DFT results

1. low-density non-crystalline InGaZnO4 (mass density 5.24 g/cm³), Zn atom (with a share of the trapped electrons; neighbours O at 2.03, 2.13 and 2.15 Å; nearest metal Ga at 2.51 Å; 1.64 Å from the defect) at an O vacancy holding one H (charge -1; as H on metal; the missing O was bonded to 1 Ga and 2 Zn; nearest metals Zn at 1.6 Å, Ga at 1.7 Å, Zn at 2.1 Å, Zn at 2.8 Å and Zn at 3.7 Å): DFT-r2SCAN (remark: such values missed their lab check; a learned potential made the glass; it may ionize in a larger cell; metals trap two of the electrons, and in HSE06 such forms are almost never as stable as charge +1) quadrupole coupling C_Q of ⁶⁷Zn -21.1 MHz, field-gradient asymmetry η 0.81
2. amorphous WO3 with 4.1 OH/nm² (model of the native oxide on W), reaction Hf(NMe2)4 → Hf(NMe2)3* + NMe2* (Hf(NMe2)4 = tetrakis(dimethylamido)hafnium), 1.46 nm² cell, gas at 10 Pa: transition-state theory on r2SCAN+rVV10 (remark: this method missed its lab check on sticking probabilities; a lower path may exist; one patch of a glass that a learned potential made; the product can fall back, so it assumes a further step that takes 1 s; with estimated vibrations) log10 of the net rate per site in s⁻¹, ignoring competing reactions (150 °C) -1.0, log10 of the net rate per site in s⁻¹, ignoring competing reactions (250 °C) -1.5, log10 of the net rate per site in s⁻¹, ignoring competing reactions (350 °C) -4.1, log10 of the net rate per site in s⁻¹, ignoring competing reactions (450 °C) -6.1
3. wurtzite GaN, substitutional Al impurity at the Ga site: DFT-HSE06 distance from the Al atom to its nearest neighbour, N (charge 0) 1.90 Å, displacement of the Al atom from the lattice site (charge 0) 0.01 Å
4. 10-cation-layer unsupported (110) slab of anatase TiO2 (space group I41/amd), bare: r2SCAN+rVV10 (remark: not checked against measurements) surface energy (mean of both faces) 1.5 J/m2, magnitude of the difference between its faces' vacuum levels 0.00 eV
5. Si0.5Ge0.5(100)-(2×1), with one F on each dimer atom, etch step (*Ge)SiF3 + *Ge-F → *Ge + *Ge + SiF4(g) (SiF4 leaving, with a neighbour's F; once the site has reacted with 2 F2), at a site where one Si atom starts bonded to F at 1.56, F at 1.59, F at 1.59, Ge at 2.36 Å, 1.22 nm² cell: transition-state theory on RPBE//r2SCAN+rVV10 (remark: r2SCAN+rVV10 missed its lab check on barriers; one random arrangement of the alloy) log10 of the rate constant of crossing the barrier in s⁻¹ (25 °C) 4.7, log10 of the rate constant of crossing the barrier in s⁻¹ (250 °C) 8.2, log10 of the rate constant of crossing the barrier in s⁻¹ (600 °C) 10.0
6. gas-phase protolysis Rh(C2H4)2Cp + HI → Rh(C2H4)2I + CpH: ωB97M-V//ωB97X-D3(BJ) (remark: this method missed its lab check on activation energies) activation enthalpy at 298 K (from separated reactants, singlet path) 70.8 kJ/mol
7. CCC(CH3)CO + O → CCC(CH2)CO + OH reaction with all species adsorbed on Ru(10-15): harmonic transition-state theory on rev-vdW-DF2 (remark: this method missed its lab check on barriers) log10 of the forward rate constant in s⁻¹ (200 °C, per site at unit coverages) -1.2, log10 of the forward rate constant in s⁻¹ (300 °C, per site at unit coverages) 1.1, log10 of the forward rate constant in s⁻¹ (400 °C, per site at unit coverages) 2.7, log10 of the backward rate constant in s⁻¹ (300 °C, per site at unit coverages) 4.5
8. amorphous Ga-Zn oxide (Ga:Zn = 2:1), O atom (of those within 4 Å) whose 1s level changes most at an O vacancy holding one H (charge +1): HSE06 ΔSCF on r2SCAN geometries (remark: not checked against measurements; a learned potential made the glass; without the cell's charged background, about 0.2 eV higher per unit of positive charge; some sites include a lasting rearrangement of the glass) core-level O 1s binding-energy shift (relative to its element's mean in the defect-free film, mean over 6 sites) 0.40 eV, core-level O 1s binding-energy shift (relative to its element's mean in the defect-free film, lowest of 6 sites) -0.69 eV, core-level O 1s binding-energy shift (relative to its element's mean in the defect-free film, highest of 6 sites) 1.22 eV
9. gaseous Al(tBu)Cl2, name: (tert-butyl)dichloroaluminium: ωB97X-D3(BJ) zero-point energy 3.401 eV
10. an isolated pair of neutral H and Mo atoms, lowest electronic state found, classical scattering by the repulsive part of the potential, H striking Mo at rest, by laboratory energy: scalar-relativistic r2SCAN (remark: not checked against measurements) nuclear stopping cross section (at 101 eV) 2.27 eV Å², nuclear stopping cross section (at 303 eV) 3.20 eV Å², nuclear stopping cross section (at 1011 eV) 3.59 eV Å², nuclear stopping cross section (at 3032 eV) 3.39 eV Å²
11. bare monoclinic HfO2(-111), ordered monolayer of the sulfonic acid C4H10O3S (R-SO3H → RSO3* + H*, R = butyl, H* on a surface anion), 2.29 molecules per nm², 1 per cell: BEEF-vdW on rev-vdW-DF2 geometries (remark: not checked against measurements) reaction energy per molecule (from the uncoated surface and the gas, negative if favourable) -2.93 eV
12. bare Cu(111), HfCl4 adsorbed on a full inhibitor layer of benzotriazole (bound by benzotriazole → C6H4N3* + ½ H2; 4.7 per nm²), less one molecule per cell,, 1.48 nm² cell, gas at 10 Pa: transition-state theory on r2SCAN+rVV10 (remark: not checked against measurements; the inhibitors move aside, over an unknown barrier; with estimated vibrations) log10 of the equilibrium fractional coverage by the intact molecule, ignoring reactions (250 °C) 0.0
13. CH2CHCHC_ads on rhodium (211): rev-vdW-DF2 net Bader charge on the adsorbate -0.40 e, work function change on adsorption (one adsorbate per 1.07 nm²) -0.44 eV, highest harmonic wavenumber of the adsorbate 3029 cm-1
14. aqueous cleavage of the B-N bond of B(OH)2-NHBH2 (a cluster model of boron nitride) by H3PO4, 3 further explicit waters, etchant at 1 mol/L, associative path: ωB97M-V/SMD//B3LYP-D4 (remark: this method missed its lab check) electronic energy of the third intermediate relative to the separated reactants (adduct) -10.3 kJ/mol, electronic energy of the fourth transition state relative to the separated reactants (B-N breaks and H transfer) 18.0 kJ/mol, electronic energy of the product complex relative to the separated reactants -50.8 kJ/mol
15. Pb single atom on pristine InSe monolayer, free-standing: r2SCAN+rVV10 (remark: this method missed its lab check) binding energy (at its deepest site, against the free atom, positive if bound) 1.15 eV, energy relative to the free atom (at the transition state for passing through) 0.53 eV, energy relative to bulk Pb (at its deepest site) 1.95 eV, energy relative to bulk Pb (at the transition state for passing through) 3.63 eV
16. Pt3 cluster adsorbed on clean TaC(100), unreacted with the surface: DFT-PBEsol (remark: the same calculation in r2SCAN+rVV10 missed its lab check) energy of the heaped or upright form less the flat-lying form 0.63 eV